DFT results

Calculations on Cl₈MgNa₃Tl₃ in R-3m with r2SCAN+rVV10 yield a ΔE_hull of 40 meV per atom, a cohesive energy of 3.28 eV per atom, a mass per unit volume of 4.04 g/cm^3 and a formation energy per atom including spin-orbit coupling of -1.724 eV per atom.
Calculations on GdInRh in P-62m with DFT-r2SCAN yield a σ_abs/V for a small spherical nanoparticle in water at λ = 400–700 nm of 16 μm²/μm³ and a σ_abs/V for a small spherical nanoparticle in water at λ = 700–1350 nm of 6.8 μm²/μm³.
With DFT-HSE06, we obtain for CuPbSe₃Tb in Pnma (remark: 4f levels left out) a calculated minimum direct band gap of 2.14 eV.
Calculations on BrI₅Rb₆ in C2/m with r2SCAN shifted to the HSE06 gap + SOC yield a refractive index in the long-wavelength limit of 1.69, an electronic contribution to the dielectric constant of 2.84, a refractive index at 589 nm of 1.72, a birefringence in the long-wavelength limit of 0.000, a Δn(589 nm) of 0.000 and an Abbe number Vd of 28.